Simulation summary

[HSE06 on r2SCAN geometries] amorphous Ga-Zn-O with Ga:Zn = 5:1, O atom (bonded to 3 Ga; 3.54 Å from the defect) at an O vacancy with one H 2.1 Å away (charge -1; as H on metal; the missing O was bonded to 3 Ga; the metals nearest to the vacant site are Ga at 1.5 Å, Ga at 1.6 Å, Ga at 2.1 Å, Ga at 3.2 Å and Zn at 3.3 Å) (remark: such values missed their lab check; a learned potential made the glass; metals trap two of the electrons): quadrupole coupling C_Q of ¹⁷O = 5.76 MHz
[r2SCAN] amorphous Ga-Zn-O with Ga:Zn = 2:1, O atom (bonded to 2 Ga and 1 Zn at 1.82 to 1.93 Å), defect-free, melt-quenched sample 8 (remark: such values missed their lab check; a learned potential made the glass): quadrupole coupling C_Q of ¹⁷O = 4.05 MHz, field-gradient asymmetry η = 0.29
[r2SCAN] amorphous In-Ga oxide (In:Ga = 1:5), O atom (bonded to 3 Ga; to 4 Ga without the defect; 2.99 Å from the defect) at an O vacancy holding one H (charge -1; as H on metal; the missing O was bonded to 1 In and 2 Ga; nearest metals Ga at 1.6 Å, Ga at 2.0 Å, In at 2.2 Å, Ga at 3.3 Å and Ga at 3.3 Å) (remark: such values missed their lab check; a learned potential made the glass; metals trap two of the electrons, and in HSE06 such forms are almost never as stable as charge +1): quadrupole coupling C_Q of ¹⁷O = 3.03 MHz, field-gradient asymmetry η = 0.29
[r2SCAN] amorphous In-Zn-O with In:Zn = 5:1, O atom (bonded to 3 In; 2.82 Å from the defect) at interstitial H (charge -1; as H on metal; nearest metals In at 1.8 Å, In at 1.9 Å, Zn at 2.2 Å, Zn at 3.5 Å and In at 3.5 Å) (remark: such values missed their lab check; a learned potential made the glass; usually not the lowest form at this charge): quadrupole coupling C_Q of ¹⁷O = 3.46 MHz, field-gradient asymmetry η = 0.16
[LAK on r2SCAN geometries] amorphous Ga-Zn-O with Ga:Zn = 1:1, O atom (bonded to 2 Ga and 1 Zn; 2.97 Å from the defect) at an O vacancy holding one H (charge -1; as H on metal; the missing O was bonded to 2 Ga and 1 Zn; nearest metals Zn at 1.7 Å, Ga at 1.9 Å, Zn at 2.5 Å, Zn at 3.0 Å and Ga at 3.1 Å) (remark: such values missed their lab check; a learned potential made the glass; metals trap two of the electrons; includes a lasting rearrangement of the glass): quadrupole coupling C_Q of ¹⁷O = 4.41 MHz
[LAK on r2SCAN geometries] amorphous In-Zn-O with In:Zn = 1:1, O atom (bonded to 2 In and 2 Zn; 3.25 Å from the defect) at an O vacancy (charge +2; the missing O was bonded to 1 In and 2 Zn; nearest metals Zn at 2.0 Å, In at 2.1 Å, Zn at 2.4 Å, Zn at 3.4 Å and Zn at 3.4 Å) (remark: such values missed their lab check; a learned potential made the glass; includes a lasting rearrangement of the glass): quadrupole coupling C_Q of ¹⁷O = 0.87 MHz
[r2SCAN] amorphous Ga2O3, O atom (bonded to 3 Ga at 1.89 to 1.90 Å), defect-free, melt-quenched sample 7 (remark: such values missed their lab check; a learned potential made the glass): quadrupole coupling C_Q of ¹⁷O = 5.74 MHz, field-gradient asymmetry η = 0.32
[LAK on r2SCAN geometries] amorphous In-Ga-O with In:Ga = 1:2, O atom (bonded to 2 In and 2 Ga; 3.90 Å from the defect) at interstitial H (charge +1; as a hydroxyl; nearest metals Ga at 2.6 Å, Ga at 2.6 Å, Ga at 2.7 Å, Ga at 3.1 Å and In at 3.3 Å) (remark: such values missed their lab check; a learned potential made the glass; includes a lasting rearrangement of the glass): quadrupole coupling C_Q of ¹⁷O = 1.76 MHz
[r2SCAN] a-InGaZnO (In:Ga:Zn = 2:1:1), O atom (bonded to 3 In; 3.58 Å from the defect) at an O vacancy with one H 2.9 Å away (charge -1; as H on metal; the missing O was bonded to 2 In, 1 Ga and 1 Zn; the metals nearest to the vacant site are Ga at 1.6 Å, In at 1.9 Å, Zn at 2.3 Å, In at 2.3 Å and Zn at 3.0 Å) (remark: such values missed their lab check; a learned potential made the glass; it may ionize in a larger cell; metals trap two of the electrons, and in HSE06 such forms are almost never as stable as charge +1): quadrupole coupling C_Q of ¹⁷O = 4.06 MHz, field-gradient asymmetry η = 0.54
[r2SCAN] amorphous In2O3, O atom (bonded to 3 In at 2.06 to 2.17 Å), defect-free, melt-quenched sample 6 (remark: such values missed their lab check; a learned potential made the glass): quadrupole coupling C_Q of ¹⁷O = 4.69 MHz, field-gradient asymmetry η = 0.49
[HSE06 on r2SCAN geometries] amorphous Ga-Zn-O with Ga:Zn = 1:2, O atom (bonded to 1 Ga and 2 Zn; 3.08 Å from the defect) at an O vacancy (charge +2; the missing O was bonded to 3 Zn; nearest metals Zn at 1.8 Å, Zn at 1.9 Å, Ga at 3.0 Å, Ga at 3.1 Å and Ga at 3.2 Å) (remark: such values missed their lab check; a learned potential made the glass; includes a lasting rearrangement of the glass): quadrupole coupling C_Q of ¹⁷O = 4.23 MHz
[LAK on r2SCAN geometries] amorphous In-Ga-O with In:Ga = 2:1, O atom (bonded to 2 In and 2 Ga; 2.32 Å from the defect) at an O vacancy (charge +2; the missing O was bonded to 2 In and 2 Ga; nearest metals In at 1.8 Å, Ga at 2.1 Å, In at 2.2 Å, Ga at 2.6 Å and Ga at 3.4 Å) (remark: such values missed their lab check; a learned potential made the glass; includes a lasting rearrangement of the glass): quadrupole coupling C_Q of ¹⁷O = 1.66 MHz
[r2SCAN] a-InGaZnO (In:Ga:Zn = 1:3:2), O atom (bonded to 3 Ga; 3.20 Å from the defect) at interstitial H (charge -1; as a hydroxyl; nearest metals Ga at 2.4 Å, Ga at 2.7 Å, Ga at 2.7 Å, Zn at 2.7 Å and Zn at 2.7 Å) (remark: such values missed their lab check; a learned potential made the glass; metals trap two of the electrons, and in HSE06 such forms are almost never as stable as charge +1; includes a lasting rearrangement of the glass): quadrupole coupling C_Q of ¹⁷O = 5.45 MHz, field-gradient asymmetry η = 0.33
[HSE06 on r2SCAN geometries] a-InGaZnO (In:Ga:Zn = 4:1:1), O atom (bonded to 3 In and 1 Zn; 2.73 Å from the defect) at an O vacancy holding one H (charge +1; as H on metal; the missing O was bonded to 3 In and 1 Zn; nearest metals In at 2.2 Å, In at 2.3 Å, Zn at 2.5 Å, In at 2.6 Å and Ga at 3.3 Å) (remark: such values missed their lab check; a learned potential made the glass): quadrupole coupling C_Q of ¹⁷O = 2.47 MHz
[r2SCAN] a-InGaZnO (In:Ga:Zn = 3:2:1), O atom (bonded to 2 In and 1 Ga at 1.88 to 2.15 Å), defect-free, melt-quenched sample 5 (remark: such values missed their lab check; a learned potential made the glass): quadrupole coupling C_Q of ¹⁷O = 5.61 MHz, field-gradient asymmetry η = 0.27
[HSE06 on r2SCAN geometries] a-InGaZnO (In:Ga:Zn = 2:3:1), O atom (bonded to 2 In and 1 Ga at 2.09 Å), defect-free, melt-quenched sample 4 (remark: such values missed their lab check; a learned potential made the glass): quadrupole coupling C_Q of ¹⁷O = 4.48 MHz